* anion-site S-doped P21/c monoclinic Hf0.5Zr0.5O2 at 1.56% of anion sites, cell and ions relaxed to zero stress, single Hf16Zr16O63S SQS cell: r²SCAN+rVV10 theoretical density 8.006 g/cm3, effective IR-active phonon frequency 340 1/cm
* Ir (Fm-3m), randomly placed Nb atoms on Ir sites, 12.0 per 100 lattice sites: GGA-PBEsol calculated density 20.7 g/cm3, (V − V_perfect)/V_perfect at equal number of lattice sites (uncertainty ≥ 0.5 pp) 2.6 %
* Al2La (Fd-3m), Al randomly substituted for La, 18% of La sites, equivalent to 5.9 per 100 total lattice sites: GGA-PBEsol calculated density 4.51 g/cm3, (V − V_perfect)/V_perfect at equal number of lattice sites (uncertainty ≥ 0.5 pp) -2.5 %
* Gd-doped monoclinic Hf0.75Zr0.25O2 (P21/c) with Gd on 12.5% of cation sites and charge-compensating vacancies on 3.12% of O sites, cell and ions relaxed to zero stress, single Hf21Zr7Gd4O62 SQS cell: r²SCAN+rVV10 theoretical density 8.832 g/cm3, effective IR-active phonon frequency 333 1/cm
* solid Sr2(iPr-guan)4, molecular solid, P-1, 2 f.u. per primitive cell: rev-vdW-DF2 crystal density 1.245 g/cm3
* solid Co(C19H29Si) (C19H29Si has SMILES CC1=C(C)C(C[Si]([c-]2cccc2)(C(C)C)C(C)C)=C1C), molecular solid, P21/c, 4 f.u. per primitive cell: rev-vdW-DF2 crystal density 1.290 g/cm3, unit cell dimension along the unique axis 17.312 Å
* HfO2:La,V (3.12 and 3.12 cat%, respectively) in the monoclinic P21/c phase, cell and ions relaxed to zero stress, single Hf30LaVO64 SQS cell: r²SCAN+rVV10 theoretical density 9.912 g/cm3, effective IR-active phonon frequency 323 1/cm
* CoSi2 (Fm-3m), randomly distributed C interstitials, 2.9 for every 100 lattice sites, starting position chosen with an ML potential: GGA-PBEsol (remark: the interstitials may not be on their most stable site; not fully relaxed) calculated density 5.06 g/cm3, (V − V_perfect)/V_perfect at equal number of lattice sites (uncertainty ≥ 0.5 pp) 1.5 %